{"formula": "orthorhombic IrGe", "sg": "Pnma", "case": "[100]–[001] shear strain: +3.6%", "xc": "PBEsol", "average DOS within approximately ±0.2 eV of the Fermi level [states/eV per atom]": 0.556, "strain energy per atom [meV/atom]": 4.779, "shearing stress [GPa]": 2.686}
{"formula": "monoclinic W2Zr2N3", "sg": "C2/m", "case": "under uniaxial strain of -0.8% in the [100] direction", "xc": "BLYP", "average DOS within approximately ±0.2 eV of the Fermi level [states/eV per atom]": 0.260}
{"formula": "orthorhombic V3CAs", "sg": "Cmcm", "xc": "r2SCAN+SOC", "average DOS within approximately ±0.2 eV of the Fermi level [states/eV per atom]": 0.738}
{"formula": "Ni5PbGe", "sg": "P4/mmm", "xc": "PBEsol+SOC", "average DOS within approximately ±0.2 eV of the Fermi level [states/eV per atom]": 0.254}
{"formula": "cubic Au3Cr", "sg": "Pm-3m", "case": "under biaxial strain of +2% in the (001) plane, other dimensions fixed", "xc": "LDA", "average DOS within approximately ±0.2 eV of the Fermi level [states/eV per atom]": 0.516, "⟨vF⟩ [10⁵ m/s]": 4.677, "spin polarisation in the vicinity of the Fermi level [%]": 5.58, "maximum spin magnetic moment on a single atom [μB]": 3.783, "magnetocrystalline anisotropy energy (positive for an easy axis) [meV/atom]": -0.048, "magnetocrystalline anisotropy energy density (positive for an easy axis) [MJ/m³]": -0.457}
{"formula": "tetragonal Cu2Zr2GeSiSb2", "sg": "P-4m2", "xc": "r²SCAN", "average DOS within approximately ±0.2 eV of the Fermi level [states/eV per atom]": 0.191, "Voigt–Reuss–Hill shear modulus [GPa]": 55.38, "Young's modulus (Voigt–Reuss–Hill average) [GPa]": 141.9, "single-crystal elastic constant C11 [GPa]": 195.7, "single-crystal elastic constant C12 [GPa]": 75.84, "single-crystal elastic constant C13 [GPa]": 79.28}
{"formula": "orthorhombic V2NbSi6", "sg": "C222", "xc": "r²SCAN", "average DOS within approximately ±0.2 eV of the Fermi level [states/eV per atom]": 0.466}
{"formula": "tetragonal Ga3IrCe", "sg": "I4mm", "xc": "LDA", "average DOS within approximately ±0.2 eV of the Fermi level [states/eV per atom]": 1.132}
{"formula": "orthorhombic PdS2", "sg": "Pnnm", "xc": "WC", "average DOS within approximately ±0.2 eV of the Fermi level [states/eV per atom]": 0.517}
{"formula": "FeTa2TeS5", "sg": "Cm", "xc": "optB88-vdW", "average DOS within approximately ±0.2 eV of the Fermi level [states/eV per atom]": 0.398, "spin polarisation in the vicinity of the Fermi level [%]": -56.72, "maximum spin magnetic moment on a single atom [μB]": 2.128}
{"formula": "tetragonal SnSiP2", "sg": "I-42d", "xc": "PBEsol", "average DOS within approximately ±0.2 eV of the Fermi level [states/eV per atom]": 0.122}
{"formula": "tetragonal VCaNO2", "sg": "I4/mcm", "case": "with the lattice vectors of CaTaNO2", "xc": "PBEsol", "average DOS within approximately ±0.2 eV of the Fermi level [states/eV per atom]": 0.262}
{"formula": "monoclinic SbP5", "sg": "Cm", "xc": "LDA", "average DOS within approximately ±0.2 eV of the Fermi level [states/eV per atom]": 0.096}
{"formula": "cubic CoCa8", "sg": "Fm-3m", "case": "under uniaxial strain of +0.75% in the [110] direction", "xc": "r2SCAN+rVV10", "remark": "doubtful", "average DOS within approximately ±0.2 eV of the Fermi level [states/eV per atom]": 0.752}
{"formula": "cubic MgCoMn2", "sg": "F-43m", "xc": "PBEsol", "remark": "not the ground state", "average DOS within approximately ±0.2 eV of the Fermi level [states/eV per atom]": 0.748, "⟨vF⟩ [10⁵ m/s]": 1.556, "spin polarisation in the vicinity of the Fermi level [%]": 17.38, "maximum spin magnetic moment on a single atom [μB]": 3.269}
{"formula": "tetragonal Ga5CoU", "sg": "P4/mmm", "case": "+1% (001) biaxial strain", "xc": "HSE06", "average DOS within approximately ±0.2 eV of the Fermi level [states/eV per atom]": 0.323, "strain energy per atom [meV/atom]": 2.208, "average in-plane stress (σxx + σyy)/2 (tensile > 0) [GPa]": 2.094}
{"formula": "monoclinic Zr2CN", "sg": "C2/m", "xc": "r²SCAN", "average DOS within approximately ±0.2 eV of the Fermi level [states/eV per atom]": 0.238}
{"formula": "tetragonal GaNi5P", "sg": "P4/mmm", "case": "with the lattice vectors of Pd5GaP", "xc": "HSE06", "average DOS within approximately ±0.2 eV of the Fermi level [states/eV per atom]": 0.152, "Voigt–Reuss–Hill shear modulus [GPa]": 32.76, "Young's modulus (Voigt–Reuss–Hill average) [GPa]": 72.53, "single-crystal elastic constant C11 [GPa]": 78.49, "single-crystal elastic constant C12 [GPa]": 30.52, "single-crystal elastic constant C13 [GPa]": 0.11}
{"formula": "cubic PbRuLa3", "sg": "Pm-3m", "xc": "PBEsol", "average DOS within approximately ±0.2 eV of the Fermi level [states/eV per atom]": 0.604, "Voigt–Reuss–Hill shear modulus [GPa]": 27.02, "Young's modulus (Voigt–Reuss–Hill average) [GPa]": 70.00, "single-crystal elastic constant C11 [GPa]": 100.1, "single-crystal elastic constant C12 [GPa]": 35.49, "single-crystal elastic constant C44 [GPa]": 23.97}
{"formula": "hexagonal FeB2", "sg": "P6/mmm", "case": "with the lattice vectors of AlB2", "xc": "vdW-DF2", "average DOS within approximately ±0.2 eV of the Fermi level [states/eV per atom]": 0.732, "⟨vF⟩ [10⁵ m/s]": 2.843, "spin polarisation in the vicinity of the Fermi level [%]": -3.76, "maximum spin magnetic moment on a single atom [μB]": 2.594}
{"formula": "cubic CoRu7", "sg": "Fm-3m", "xc": "WC", "average DOS within approximately ±0.2 eV of the Fermi level [states/eV per atom]": 1.050}
{"formula": "NiPtIn3", "sg": "P2/m", "case": "on the lattice of PtAuIn3", "xc": "PBEsol", "average DOS within approximately ±0.2 eV of the Fermi level [states/eV per atom]": 0.358}
{"formula": "monoclinic ZnAuLi3", "sg": "C2/c", "xc": "PBEsol", "average DOS within approximately ±0.2 eV of the Fermi level [states/eV per atom]": 0.311}
{"formula": "6R-TaSe2", "sg": "R3m", "case": "+1% uniaxial strain along [11-20]", "xc": "TPSS", "average DOS within approximately ±0.2 eV of the Fermi level [states/eV per atom]": 0.623}